DFT results

AgCu2SnSe4 (I-42m) was studied in DFT (r2SCAN), where its DOS within ~0.4 eV of EF equals 0.526 states/eV per atom.